r2SCAN+U predicts that NiAlF5 [#71] has an avg. Bader charge (Ni) of 1.55 e, an avg. Bader charge (Al) of 2.65 e and an avg. Bader charge (F) of -0.84 e.

r2SCAN predicts that BaAgIn3 [#107] has an avg. Bader charge (Ba) of 1.26 e, an avg. Bader charge (Ag) of -0.66 e and an avg. Bader charge (In) of -0.20 e.

r2SCAN gives Sr2NiAgAs4 [#38] an avg. Bader charge (Sr) of 1.44 e, an avg. Bader charge (Ni) of -0.01 e, an avg. Bader charge (Ag) of -0.16 e and an avg. Bader charge (As) of -0.68 e.

r2SCAN gives Y2Ru2Zn3 [#12] an avg. Bader charge (Y) of 1.62 e, an avg. Bader charge (Ru) of -1.28 e and an avg. Bader charge (Zn) of -0.23 e.

r2SCAN+U gives Tl2PbCuF6 [P-1] an avg. Bader charge (Tl) of 0.87 e, an avg. Bader charge (Pb) of 1.59 e, an avg. Bader charge (Cu) of 1.43 e and an avg. Bader charge (F) of -0.79 e.

r2SCAN predicts that alpha-sodium molybdate has an avg. Bader charge (Na) of 0.89 e, an avg. Bader charge (Mo) of 2.71 e and an avg. Bader charge (O) of -1.12 e.

r2SCAN gives Ti3CP [Cmcm] an avg. Bader charge (Ti) of 1.34 e, an avg. Bader charge (C) of -2.11 e and an avg. Bader charge (P) of -1.90 e.

r2SCAN+rVV10 predicts that Ba2Bi2Se5 [#46] has an avg. Bader charge (Ba) of 1.48 e, an avg. Bader charge (Bi) of 1.09 e and an avg. Bader charge (Se) of -1.02 e.